Computed values

- AsGa2In2N3 in Pmm2, No. 25, +1% isotropic strain within the (100) plane: PBEsol lattice constant a 3.530 Å, lattice constant b 7.140 Å, lattice constant c 5.067 Å, density 6.319 g/cm³, mean distance to the nearest neighbour 2.119 Å, shortest distance from N to its first shell of neighbours 2.043 Å
- CrSb2 in Fdd2, No. 43, +3% isotropic strain within the (010) plane: LDA density of states within about 0.4 eV of the Fermi level 0.374 states/eV per atom, largest spin moment on one atom 3.209 μB; vs experimental value: unstrained CrSb2 (marcasite/loellingite type, Pnnm): ordered moment 1.94 μB (for Cr, 4 K, neutron diffraction)
- LaBiTe3 in Cmcm: MACE-MPA-0 (machine-learned potential) lowest optical phonon at the zone centre (negative if imaginary) -40.88 cm⁻¹
- Co2W in I4/mmm, No. 139: PW91 density of states within about 0.2 eV of the Fermi level 1.424 states/eV per atom, mean Fermi velocity 1.831 10⁵ m/s, spin polarisation near the Fermi level -41.83 %, largest spin moment on one atom 0.317 μB
- MoO9Te2 in P-3m1, No. 164, under 3 GPa: PET-OMAD-S (machine-learned potential) volume 14.2 Å³/atom
- O5Sb2 in P2_1/c, No. 14, under 10 GPa: vdW-DF2 computed band gap 0.67 eV; vs experimental value: O5Sb2 (phase not stated): band gap 3.0 eV (anodic passive film on the metal)
- RuIr in P4/mmm, on the lattice of NbIr: PBEsol resistivity times mean free path, ρλ (in the basal plane) 3.957 10⁻¹⁶ Ω m², resistivity times mean free path, ρλ (along c) 4.696 10⁻¹⁶ Ω m²
- RuS8Ta4 in P-3m1, No. 164, +3% isotropic strain within the (0001) plane: PBE+D3(BJ) lattice constant a 3.424 Å, lattice constant c 23.21 Å, density 7.621 g/cm³, mean distance to the nearest neighbour 2.472 Å, shortest distance from Ru to its first shell of neighbours 2.396 Å, longest distance from Ru to its first shell of neighbours 2.396 Å